Calculated properties

lanthanum interstitial in amorphous Ta50C25N25 (relaxed from the largest voids, site-averaged) was studied in r2SCAN meta-GGA (remark: this method missed its lab check; a learned potential made the glass; other atoms move most in some hops; single hops understate the barrier to diffusion), where its barrier of the easiest single hop equals 2.73 eV and its solution energy at the easiest hop's saddle (against bulk La) equals 3.76 eV.
The O-Ca pair (O(N)–Ca(Al)) in wurtzite aluminum nitride (P63mc) (charge +1, spin 1/2, about C1 symmetry, nucleus: Al with 4 N at 1.85 to 1.90 Å, 1.9 Å from the atom with the most spin) was studied in r2SCAN on HSE06 geometries (remark: the isotropic part lacks core polarization), where its isotropic ²⁷Al hyperfine coupling a equals -26.4 MHz and its axial ²⁷Al hyperfine coupling b (A∥ = a + 2b) equals 0.56 MHz.
The Mo interstitial (Mo(i)) in luzonite-type Ga0.75Al0.25As (chemically ordered alloy) was studied in G₀W₀@r2SCAN + r2SCAN relaxation energies (remark: a lower state may be missing; less sure for a partly filled d or f shell; not converged with the cell's size; not checked against measurements), where its transition level above valence band (+1/0) equals 0.87 eV.
A surface Hf atom (bonded to 3 O and 3 F, and to F of the adsorbate; 2.7 Å below the adsorbate-free surface's top heavy atom) beside intact adsorbed HF on amorphous HfO2 with 6.7 F atoms/nm² (θ = 0.84 nm⁻²) was studied in PBEsol ΔSCF on r2SCAN+rVV10 geometries (remark: its lab check passed, but had no case like this; one small patch, and a learned potential made the glass; the surface is metastable, as it has a lower form; at best metastable, as a reacted form is lower; a bond of the surface opens; less sure for a transition metal in a compound), where its core-level Hf 4f7/2 binding-energy shift (relative to the substrate's own line) equals 0.76 eV.